DFT results

Formula, Symmetry, System, Method, Result
TiAg2MgSe4, "I-4, no. 82", -, PET-OMat-S (machine-learned potential), Voigt–Reuss–Hill shear modulus 10.94 GPa; Hill Young's modulus EH 30.47 GPa; elastic constant C11 58.06 GPa; elastic constant C12 42.28 GPa; elastic constant C13 41.79 GPa; elastic constant C33 55.54 GPa
Ba3Fe2PbO9, P-3m1, -, PET-OMat-S (machine-learned potential), Voigt–Reuss–Hill shear modulus 66.41 GPa; Hill Young's modulus EH 164.6 GPa; elastic constant C11 196.2 GPa; elastic constant C12 61.98 GPa; elastic constant C13 58.38 GPa; elastic constant C33 198.0 GPa
Ir7Zr, "Fm-3m, no. 225", -, PET-OMat-S (machine-learned potential), Voigt–Reuss–Hill shear modulus 177.7 GPa; Hill Young's modulus EH 443.2 GPa; elastic constant C11 467.2 GPa; elastic constant C12 204.4 GPa; elastic constant C44 217.6 GPa; Poisson's ratio (Hill) 0.247
La2Ni2O5, Pbam, -, MACE-MPA-0 (machine-learned potential), Voigt–Reuss–Hill shear modulus 58.46 GPa; Hill Young's modulus EH 151.6 GPa; Poisson's ratio (Hill) 0.296; longitudinal sound velocity vl (polycrystalline) 5.477 km s⁻¹; aggregate shear-wave velocity VS 2.947 km s⁻¹; θD^el 416.3 K
Cs6O2ClBr, "Cmmm, no. 65", -, GGA-PBEsol, Voigt–Reuss–Hill shear modulus 6.50 GPa; Hill Young's modulus EH 17.36 GPa; Poisson's ratio (Hill) 0.336; longitudinal sound velocity vl (polycrystalline) 2.445 km s⁻¹; aggregate shear-wave velocity VS 1.216 km s⁻¹
LuCaLiF6, "P3, no. 143", -, GGA-PBEsol, Voigt–Reuss–Hill shear modulus 44.26 GPa; Hill Young's modulus EH 113.8 GPa; elastic constant C11 127.2 GPa; elastic constant C12 57.67 GPa; elastic constant C13 67.00 GPa
AgCuF6, R-3, -, SevenNet-l3i5 (machine-learned potential), Voigt–Reuss–Hill shear modulus 17.63 GPa; Hill Young's modulus EH 42.86 GPa; elastic constant C11 47.73 GPa; elastic constant C12 2.65 GPa; elastic constant C13 20.21 GPa; elastic constant C33 50.20 GPa
Ga4NiRu2Y, "R-3m, no. 166", at the lattice parameters of YCo2NiGa4, SevenNet-l3i5 (machine-learned potential), Voigt–Reuss–Hill shear modulus 45.85 GPa; Hill Young's modulus EH 124.7 GPa; elastic constant C11 282.2 GPa; elastic constant C12 172.0 GPa; elastic constant C13 115.6 GPa; elastic constant C33 131.7 GPa
Mn4VFeTi2N2, I4/mmm, -, PET-OMat-S (machine-learned potential), Voigt–Reuss–Hill shear modulus 88.09 GPa; Hill Young's modulus EH 230.7 GPa; Poisson's ratio (Hill) 0.309; longitudinal sound velocity vl (polycrystalline) 6.865 km s⁻¹; aggregate shear-wave velocity VS 3.606 km s⁻¹; θD^el 539.2 K
Cu3Au3P2S8, "P1, no. 1", -, PET-OMat-S (machine-learned potential), Voigt–Reuss–Hill shear modulus 18.29 GPa; Hill Young's modulus EH 46.48 GPa; Poisson's ratio (Hill) 0.271; longitudinal sound velocity vl (polycrystalline) 3.220 km s⁻¹; aggregate shear-wave velocity VS 1.805 km s⁻¹; θD^el 219.1 K
HfLi2K2Se4, "C2/m, no. 12", -, GGA-PBEsol, Voigt–Reuss–Hill shear modulus 21.18 GPa; Hill Young's modulus EH 52.57 GPa; Poisson's ratio (Hill) 0.241; longitudinal sound velocity vl (polycrystalline) 3.673 km s⁻¹; aggregate shear-wave velocity VS 2.145 km s⁻¹
Ni5Ru4, "I4/mmm, no. 139", -, SevenNet-l3i5 (machine-learned potential), Voigt–Reuss–Hill shear modulus 69.90 GPa; Hill Young's modulus EH 188.2 GPa; elastic constant C11 347.1 GPa; elastic constant C12 93.86 GPa; elastic constant C13 174.4 GPa; elastic constant C33 257.1 GPa
Sn2CoNi9, P4/mmm, -, MACE-MPA-0 (machine-learned potential), Voigt–Reuss–Hill shear modulus 82.81 GPa; Hill Young's modulus EH 215.4 GPa; elastic constant C11 263.5 GPa; elastic constant C12 136.9 GPa; elastic constant C13 144.4 GPa; elastic constant C33 242.9 GPa
Co2PtAl3, P3m1, -, SevenNet-0 (machine-learned potential), Voigt–Reuss–Hill shear modulus 42.53 GPa; Hill Young's modulus EH 115.8 GPa; elastic constant C11 206.2 GPa; elastic constant C12 117.5 GPa; elastic constant C13 90.47 GPa; elastic constant C33 244.7 GPa
GdRbSeS, "P2/m, no. 10", at the lattice parameters of CsGdSeS, GGA-PBEsol, Voigt–Reuss–Hill shear modulus 20.47 GPa; Hill Young's modulus EH 50.07 GPa; largest local magnetic moment (spin contribution) 6.932 μ_B; Poisson's ratio (Hill) 0.223; longitudinal sound velocity vl (polycrystalline) 3.442 km s⁻¹; aggregate shear-wave velocity VS 2.055 km s⁻¹
Pt4TaCa2Si3, "P-4m2, no. 115", -, PET-OMat-S (machine-learned potential), Voigt–Reuss–Hill shear modulus 31.42 GPa; Hill Young's modulus EH 87.31 GPa; elastic constant C11 164.5 GPa; elastic constant C12 91.16 GPa; elastic constant C13 127.2 GPa; elastic constant C33 194.6 GPa
Al2SSeTe, Cm, -, SevenNet-l3i5 (machine-learned potential), Voigt–Reuss–Hill shear modulus 15.65 GPa; Hill Young's modulus EH 38.63 GPa; Poisson's ratio (Hill) 0.234; longitudinal sound velocity vl (polycrystalline) 3.566 km s⁻¹; aggregate shear-wave velocity VS 2.101 km s⁻¹; θD^el 229.9 K
Mo6Ta, "R-3m, no. 166", -, EAM (force field), Voigt–Reuss–Hill shear modulus 115.7 GPa; Hill Young's modulus EH 301.9 GPa; relative total energy (I4/mmm phase taken as zero) -20.61 meV per atom; Poisson's ratio (Hill) 0.305; longitudinal sound velocity vl (polycrystalline) 6.044 km s⁻¹; aggregate shear-wave velocity VS 3.200 km s⁻¹
Ni2Pt3Co2, "I4mm, no. 107", -, EAM (force field), Voigt–Reuss–Hill shear modulus 55.55 GPa; Hill Young's modulus EH 151.8 GPa; elastic constant C11 302.4 GPa; elastic constant C12 153.1 GPa; elastic constant C13 179.3 GPa; elastic constant C33 178.4 GPa
Pd4Ti3Si4, "Immm, no. 71", -, MACE-MPA-0 (machine-learned potential), Voigt–Reuss–Hill shear modulus 63.43 GPa; Hill Young's modulus EH 166.9 GPa; Poisson's ratio (Hill) 0.315; longitudinal sound velocity vl (polycrystalline) 5.871 km s⁻¹; aggregate shear-wave velocity VS 3.050 km s⁻¹; θD^el 411.2 K
Pt2TiY, "P4/mmm, no. 123", -, PET-OMAD-S (machine-learned potential), Voigt–Reuss–Hill shear modulus 38.95 GPa; Hill Young's modulus EH 107.2 GPa; elastic constant C11 170.2 GPa; elastic constant C12 118.3 GPa; elastic constant C13 120.1 GPa; elastic constant C33 266.6 GPa
Ni4ZrHf2Sb4, "I-42m, no. 121", -, MACE-MPA-0 (machine-learned potential), Voigt–Reuss–Hill shear modulus 61.90 GPa; Hill Young's modulus EH 158.0 GPa; elastic constant C11 207.7 GPa; elastic constant C12 76.06 GPa; elastic constant C13 75.04 GPa; elastic constant C33 191.9 GPa
CBr2OS, P21/c, on the lattice of CCl2OS, rVV10, Voigt–Reuss–Hill shear modulus 10.52 GPa; Hill Young's modulus EH 27.77 GPa; Poisson's ratio (Hill) 0.320
Rb2Sb2TeSe3, "P1, no. 1", -, r²SCAN, Voigt–Reuss–Hill shear modulus 5.48 GPa; Hill Young's modulus EH 14.33 GPa; Poisson's ratio (Hill) 0.308; longitudinal sound velocity vl (polycrystalline) 2.184 km s⁻¹; aggregate shear-wave velocity VS 1.150 km s⁻¹